## In4AuAgYb2 in Amm2
HSE06 results
volume: 24 Å³ per atom

## BiCa in P4/mmm
PET-MAD-S 1.6 (machine-learned potential) results
volume: 30 Å³ per atom

## zinc metastannate in Pnc2
MACE-MPA-0+D3(BJ) (machine-learned potential) results
volume: 11 Å³ per atom

## RuBeSi in Fmm2
SevenNet-0 (machine-learned potential) results
volume: 11 Å³ per atom

## ZnCsI3 in C2/m
HSE06 results
volume: 47 Å³ per atom

## Na2BeGeSe4 in I-4
vdW-DF3-opt2 results
volume: 24 Å³ per atom

## Ga4Sc2La in Immm
PBEsol results
volume: 21 Å³ per atom

## Zr2Ni2Au in P4/mbm
PET-OMat-S (machine-learned potential) results
volume: 17 Å³ per atom

## Hf4CN3 in P4/mmm
r2SCAN results
volume: 12 Å³ per atom

## CdMg4O5 in I-4
r2SCAN results
volume: 13 Å³ per atom

## ZnPt2TiLa in I-4m2
PBEsol results
volume: 19 Å³ per atom

## InSb2O4Br in P4/mmm
r2SCAN results
volume: 16 Å³ per atom